DFT results

We ran DFT-r2SCAN on the (100) surface plane of TiIr2 [Cmmm, orthorhombic] (t_film = 7.7 Å) and found that its electron work function is 4.77 eV.

When a film, in (100) orientation, of V4N3 (thickness of about 8 Å, with substitution of the outermost V by Cr) is calculated with DFT-PBEsol (remark: doubtful), the electron work function is 4.13 eV.

When the (100) surface plane of Ta4AlSi [I422, tetragonal] (t_film = 12.4 Å) is calculated with SOGGA, the electron work function is 3.85 eV.

When a film, in (100) orientation, of Ta4Cr (around 7 Å thick, {210} surface in the parent cubic setting, substitutional V on the outermost Ta sites) is calculated with DFT-PBEsol, the electron work function is 4.03 eV.

When the (001) surface plane of Mg2Y [I41/amd, tetragonal] (t_film = 6.9 Å) is calculated with DFT-HSE06 (remark: doubtful), the electron work function is 2.87 eV.

When the (101) surface plane of CoGe2 [I4/mcm, tetragonal] (t_film = 5.6 Å) is calculated with DFT-HSE06, the electron work function is 4.67 eV.

When a film, in (111) orientation, of K2TcCl6 (roughly 11 angstroms thick) is calculated with DFT-HSE06, the electron work function is 5.88 eV.

When the (11-20) surface of Sc2SbTe [R3m] (4.0 Å film) is calculated with DFT-PBEsol, the electron work function is 4.07 eV.

When the (11-20) surface plane of Hf4GaAsN2 [P-6m2, hexagonal] (t_film = 8.2 Å) is calculated with DFT (LDA), the electron work function is 3.40 eV.

We ran N12 on the (10-10) surface plane of PtAg [P-3m1, trigonal] (t_film = 9.6 Å) (remark: doubtful: the cells may differ in a second way, such as a distortion that only some of them made, so their differences needn't come from the stated change) and found that its electron work function is 4.66 eV.

We ran DFT-PBEsol on the (11-20) surface plane of Ti2PdN [P63/mmc, hexagonal] (t_film = 4.4 Å) and found that its electron work function is 3.74 eV.

We ran DFT-HSE06 on the (110) surface plane of AgInBi [F-43m, cubic] (t_film = 9.6 Å) and found that its electron work function is 4.09 eV.

We ran DFT-HSE06 on a (110) film of Ta3In (about 7 Å thick, with Cd for the outermost In) and found that its electron work function is 4.79 eV.

We ran HISS on the (001) surface plane of Y2AgSe [Cmcm, orthorhombic] (t_film = 6.2 Å) and found that its electron work function is 2.97 eV.

When an iodine-on-chlorine substitution in a sheet of OsO2Cl2 (sublattice concentration 1/8) is calculated with DFT-r2SCAN (remark: doubtful: the cells may be in different spin or electronic states, so their differences needn't come from the stated change), the electron work function is 7.17 eV.

We ran AM05 on the (0001) surface plane of Y2Pt6Si [R-3m, rhombohedral] (t_film = 17.3 Å) and found that its electron work function is 4.74 eV.

We ran DFT-r2SCAN on a free-standing 2D crystal of TaSn3S6Se2 (remark: doubtful) and found that its electron work function is 5.47 eV.

When the (110) surface of Ti4Nb4Ir [I4/mmm] (13.6 Å film) is calculated with r2SCAN+SOC, the electron work function is 4.77 eV.

We ran DFT-PBEsol on the (001) surface plane of YbAu3 [Pmmn, orthorhombic] (t_film = 10.4 Å) and found that its electron work function is 3.40 eV.

When the (110) surface plane of Sr4Ag [Fdd2, orthorhombic] (t_film = 10.4 Å) is calculated with DFT-r2SCAN, the electron work function is 2.57 eV.

We ran rMS-RPBEl on the (10-10) surface plane of MgRuAs [P-62m, hexagonal] (t_film = 11.6 Å) and found that its electron work function is 4.06 eV.

When a (100) film of Pt2Al (about 11 Å thick, with Ir for the outermost Pt) is calculated with DFT-PBEsol, the electron work function is 4.73 eV.

When the (001) surface of Al [P4132] (10.4 Å film) is calculated with DFT (LDA), the electron work function is 4.20 eV. As measured, Al (fcc, Fm-3m) has a work function of 4.41 eV ((001) face).

When the (110) surface plane of K3ReH6 [Fm-3m, cubic] (t_film = 6.0 Å) is calculated with optB88-vdW, the electron work function is 1.87 eV.